According to PBE0-D3(BJ)//ωB97X-D3(BJ), gaseous InH2I (name: dihydridoiodoindium) (remark: not checked against measurements) has a vertical ionisation energy (VIE) of 9.29 eV, an ionization energy (adiabatic) of 8.94 eV and an adiabatic electron affinity EA_ad of 1.22 eV.